tetragonal Hf$_{2}$NbGe [P4/mmm, tetragonal] by GGA-PBEsol (remark: doubtful) → Drude plasma energy ħω_p along the c axis 3.712 eV, product of resistivity and electron mean free path along the c direction 16.21 10⁻¹⁶ Ω m²
Sc6Co3InGa2 [Cmmm] by r²SCAN (remark: doubtful) → v$_{t}$ (polycrystal) 3.261 km/s, Debye temperature Θ$_{D}$ from the average sound velocity 411.2 K
tetragonal GaAl$_{2}$N$_{3}$ [P4/nmm, tetragonal], +2.4% equibiaxial strain in (110) by r²SCAN → lowest q = 0 optical phonon frequency ν$_{opt}$ (minus sign if imaginary) 142.6 1/cm, κ$_{l}$,avg (300 K) 12.27 W m-1 K-1, phonon thermal conductivity κ$_{ph}$ in the plane normal to c at 300 K 13.97 W m-1 K-1, average lattice thermal conductivity of the isotopically pure crystal at 300 K 12.32 W m-1 K-1
rhombohedral CdSnSeTe [R-3m, rhombohedral] by GGA-PBEsol → average volume per atom 27 Å3/atom
cubic NaRbKAs [F-43m, cubic] by GGA-PBEsol → average volume per atom 33 Å3/atom
Hf2ZrNbN4 [Pmmm] by GGA-PBEsol → E$_{form}$ -1.8 eV/atom
tetragonal NiAg$_{4}$ [I4/m, tetragonal] by r²SCAN → ρ$_{calc}$ 10.28 g/cm^3, mean distance to the closest neighbouring atom 2.783 angstrom, a 6.316 angstrom, c lattice constant 3.972 angstrom, mean nearest-neighbour (NN) distance of silver for a coordination number of 12 2.822 angstrom
Au2AgZn [P4/mmm], at 12 GPa by r²SCAN → average DOS within approximately ±0.2 eV of the Fermi level 0.245 states/eV per atom, average Fermi velocity 11.39 10⁵ m/s
rhombohedral ordered Ga$_{0.5}$Al$_{0.5}$N [R-3m, rhombohedral], at a pressure of 12 GPa by HSE → computed E$_{g}$^dir 4.740 eV
cubic CoAlSb [F-43m, cubic] by DFT-LDA → E$_{form}$ -0.4 eV/atom
cubic Y$_{4}$O [Pm-3m, cubic], cell parameters taken from La$_{4}$O by r²SCAN → computed VBM–CBM gap 0.0 eV
CuCd2InSe4 [Cm], +2% biaxial strain in the (010) plane by r²SCAN → average volume per atom 27 Å3/atom